Computed values

- Ga2Al3 in R-3m: vdW-DF-C09 density of states within about 0.2 eV of the Fermi level 0.381 states/eV per atom